{"compound": "Sc₆InAlN₈", "space_group": "Pmmm", "system": "neutral Sc-site vacancy (VSc) (site 3 of 3), supercell of 32 atoms", "method": "PBE", "mean outward shift of the defect site's first shell of neighbours [Å]": 0.141, "largest shift of a host atom [Å]": 0.160}
{"compound": "In₃GaN₃As", "space_group": "P3m1", "system": "(11-20) slab, 8.9 Å slab", "method": "revPBE+D3(BJ)", "remark": "doubtful", "work function [eV]": 4.14}
{"compound": "Ge4SeS3", "system": "sheet", "method": "PET-OMAD-S (machine-learned potential)", "highest zone-centre vibration of the computed cell [cm⁻¹]": 321.2, "energy of mixing from GeSe and GeS as such sheets [meV/atom]": 5.169}
{"compound": "wurtzite AlAs", "space_group": "P63mc", "method": "HSEsol", "calculated band gap [eV]": 2.36, "experiment": "AlAs (F-43m): band gap 2.17 eV (indirect, approximate)"}